Within MACE-MPA-0 (machine-learned potential), CaPd4Bi2 [P4_2/mnm] is found to have an elastic tensor component C11 of 72.02 GPa, an elastic tensor component C12 of 80.82 GPa, an elastic tensor component C13 of 79.44 GPa, an elastic tensor component C33 of 136.5 GPa and an elastic tensor component C44 of 27.47 GPa.
Rb2TlFeO4 [I-4] was studied in PBEsol (remark: not the ground state), where its elastic tensor component C11 equals 100.9 GPa, its elastic tensor component C12 equals 36.36 GPa, its elastic tensor component C13 equals 39.18 GPa, its elastic tensor component C33 equals 40.11 GPa, its elastic tensor component C44 equals 22.05 GPa and its Γ-point frequency of the computational cell's topmost phonon branch equals 552.0 cm-1.
FeRu4Co4Ni [P4/m] was studied in MACE-MPA-0 (machine-learned potential), where its elastic tensor component C11 equals 368.5 GPa, its elastic tensor component C12 equals 154.9 GPa, its elastic tensor component C13 equals 208.3 GPa, its elastic tensor component C33 equals 315.8 GPa, its elastic tensor component C44 equals 158.3 GPa and its Γ-point frequency of the computational cell's topmost phonon branch equals 276.1 cm-1.
Within PBEsol, SnO2 [P4_2/nmc] is found to have an elastic tensor component C11 of 271.3 GPa, an elastic tensor component C12 of 251.0 GPa, an elastic tensor component C13 of 75.41 GPa, an elastic tensor component C33 of 205.9 GPa and an elastic tensor component C44 of -19.33 GPa.
Ca4Mg [I4/m] was studied in PET-OMat-S (machine-learned potential), where its elastic tensor component C11 equals 22.25 GPa, its elastic tensor component C12 equals 16.09 GPa, its elastic tensor component C13 equals 14.81 GPa, its elastic tensor component C33 equals 25.06 GPa and its elastic tensor component C44 equals 17.09 GPa.
Au8Sb [I4/mmm] was studied in SevenNet-l3i5 (machine-learned potential), where its elastic tensor component C11 equals 115.2 GPa, its elastic tensor component C12 equals 118.3 GPa, its elastic tensor component C13 equals 113.2 GPa, its elastic tensor component C33 equals 128.9 GPa and its elastic tensor component C44 equals 0.95 GPa.
Within PET-OMAD-S (machine-learned potential), Pd2ZnIn2 [P4/mbm] (remark: doubtful: it relaxed to a cell whose proportions differ from the given one's by over 8%) is found to have an elastic tensor component C11 of 111.8 GPa, an elastic tensor component C12 of 140.8 GPa, an elastic tensor component C13 of 88.92 GPa, an elastic tensor component C33 of 150.1 GPa and an elastic tensor component C44 of 45.38 GPa.
SrIn8 [I4/mmm] was studied in PET-OMAD-S (machine-learned potential) (remark: doubtful: it relaxed to a cell whose proportions differ from the given one's by over 8%), where its elastic tensor component C11 equals 55.14 GPa, its elastic tensor component C12 equals 22.19 GPa, its elastic tensor component C13 equals 33.57 GPa, its elastic tensor component C33 equals 44.92 GPa and its elastic tensor component C44 equals 15.27 GPa.
RbCl3 [R-3m] was studied in PBEsol, where its elastic tensor component C11 equals 10.63 GPa, its elastic tensor component C12 equals 8.32 GPa, its elastic tensor component C13 equals 7.82 GPa and its elastic tensor component C33 equals 15.49 GPa.
Within PBEsol, Hf2Mn3Ge [P6_3/mmc] (remark: doubtful: the cell is unstable against strain in DFT) is found to have an elastic tensor component C11 of 153.3 GPa, an elastic tensor component C12 of 266.3 GPa, an elastic tensor component C13 of 134.9 GPa, an elastic tensor component C33 of 345.7 GPa and an elastic tensor component C44 of 85.92 GPa.
Zn2InSb2 [P-3m1] was studied in SevenNet-0 (machine-learned potential), where its elastic tensor component C11 equals 41.20 GPa, its elastic tensor component C12 equals 19.78 GPa, its elastic tensor component C13 equals 22.14 GPa, its elastic tensor component C33 equals 31.70 GPa and its elastic tensor component C44 equals -1.29 GPa.
Within PET-OMat-S (machine-learned potential), Pt2PdSn6 [P-3m1] is found to have an elastic tensor component C11 of 90.12 GPa, an elastic tensor component C12 of 86.14 GPa, an elastic tensor component C13 of 85.75 GPa, an elastic tensor component C33 of 93.21 GPa and an elastic tensor component C44 of 3.76 GPa.
NaHgPS4 [I-4] was studied in PBEsol (remark: doubtful: the cell is unstable against strain in DFT), where its elastic tensor component C11 equals 31.17 GPa, its elastic tensor component C12 equals 18.29 GPa, its elastic tensor component C13 equals 21.81 GPa, its elastic tensor component C33 equals 28.20 GPa and its elastic tensor component C44 equals -33.13 GPa.
BaSr2Fe2O6 [I4/mmm] was studied in rigid-ion Morse (force field) (remark: not the ground state), where its elastic tensor component C11 equals 123.5 GPa, its elastic tensor component C12 equals 137.4 GPa, its elastic tensor component C13 equals 55.95 GPa, its elastic tensor component C33 equals 168.3 GPa and its elastic tensor component C44 equals 42.51 GPa.
Hf3Pb [P6_3/mmc] was studied in r2SCAN (remark: doubtful: the cell is unstable against strain in DFT), where its elastic tensor component C11 equals 81.94 GPa, its elastic tensor component C12 equals 189.0 GPa, its elastic tensor component C13 equals 71.02 GPa, its elastic tensor component C33 equals 204.1 GPa and its elastic tensor component C44 equals 33.32 GPa.
KAg3ZrSe4 [P-43m] was studied in MACE-MPA-0+D3(BJ) (machine-learned potential), where its elastic tensor component C11 equals 49.42 GPa, its elastic tensor component C12 equals 29.54 GPa and its elastic tensor component C44 equals -6.64 GPa.
Within SevenNet-l3i5 (machine-learned potential), TlHgInBr6 [P312] is found to have an elastic tensor component C11 of 26.18 GPa, an elastic tensor component C12 of 17.77 GPa, an elastic tensor component C13 of 9.01 GPa, an elastic tensor component C33 of 11.07 GPa, an elastic tensor component C44 of 4.95 GPa and a Γ-point frequency of the computational cell's topmost phonon branch of 152.7 cm-1.
Within PET-OMAD-S (machine-learned potential), CsSnSbBr6 [P312] is found to have an elastic tensor component C11 of 16.14 GPa, an elastic tensor component C12 of 12.80 GPa, an elastic tensor component C13 of 8.91 GPa, an elastic tensor component C33 of 3.85 GPa and an elastic tensor component C44 of 4.27 GPa.
Nb2Au3 [I4/mmm] was studied in SevenNet-0 (machine-learned potential), where its elastic tensor component C11 equals 153.9 GPa, its elastic tensor component C12 equals 179.1 GPa, its elastic tensor component C13 equals 177.9 GPa, its elastic tensor component C33 equals 217.1 GPa and its elastic tensor component C44 equals 48.45 GPa.
Within PBEsol, Sr2YSbO6 [R-3] (remark: doubtful: the cell is unstable against strain in DFT) is found to have an elastic tensor component C11 of 230.8 GPa, an elastic tensor component C12 of 126.2 GPa, an elastic tensor component C13 of 86.40 GPa, an elastic tensor component C33 of 213.5 GPa and an elastic tensor component C44 of -11.57 GPa.
ZrPd4Al3 [R-3m] was studied in EAM (force field) (remark: doubtful: it relaxed to a cell whose proportions differ from the given one's by over 8%), where its elastic tensor component C11 equals 140.2 GPa, its elastic tensor component C12 equals 76.55 GPa, its elastic tensor component C13 equals 56.53 GPa, its elastic tensor component C33 equals 163.9 GPa and its elastic tensor component C44 equals 10.40 GPa.
InGa4N2As3 [R3m] was studied in SevenNet-0 (machine-learned potential), where its elastic tensor component C11 equals 68.77 GPa, its elastic tensor component C12 equals 73.84 GPa, its elastic tensor component C13 equals 45.96 GPa, its elastic tensor component C33 equals 117.3 GPa and its elastic tensor component C44 equals 22.24 GPa.
Within PET-OMat-S (machine-learned potential), Fe3Co2Ni2 [R3m] is found to have an elastic tensor component C11 of 246.9 GPa, an elastic tensor component C12 of 130.6 GPa, an elastic tensor component C13 of 67.26 GPa, an elastic tensor component C33 of 260.7 GPa and an elastic tensor component C44 of -83.76 GPa.
BaNiGe [P4/nmm] was studied in PET-OMat-S (machine-learned potential), where its elastic tensor component C11 equals 62.93 GPa, its elastic tensor component C12 equals -14.42 GPa, its elastic tensor component C13 equals -0.52 GPa, its elastic tensor component C33 equals 0.09 GPa and its elastic tensor component C44 equals -0.02 GPa.